First-principles data

Task: estimate the r2SCAN meta-GGA result for CoIr$_{3}$ in #123.
Answer: modulus of rigidity 195 GPa, Young's modulus of elasticity 487 GPa, Poisson's ratio ν 0.25, crystal density 19.6 g/cm3, incompressibility K 320 GPa and A^U 0.41

Task: estimate the r2SCAN meta-GGA result for Co$_{3}$Al$_{3}$Si$_{4}$ in #229.
Answer: modulus of rigidity 61.0 GPa, Young's modulus of elasticity 162 GPa, Poisson's ratio ν 0.33, crystal density 4.73 g/cm3, incompressibility K 160 GPa and A^U 0.90

Task: estimate the r2SCAN meta-GGA result for V$_{8}$Sn in #139.
Answer: modulus of rigidity 63.6 GPa, Young's modulus of elasticity 169 GPa, Poisson's ratio ν 0.33, crystal density 6.82 g/cm3, incompressibility K 163 GPa and A^U 0.18

Q: What does r2SCAN meta-GGA give for Mn$_{2}$RhPt$_{9}$ in #123?
A: The modulus of rigidity is 90.2 GPa, the Young's modulus of elasticity is 240 GPa, the Poisson's ratio ν is 0.33, the crystal density is 18.2 g/cm3, the incompressibility K is 237 GPa and the A^U is 0.28.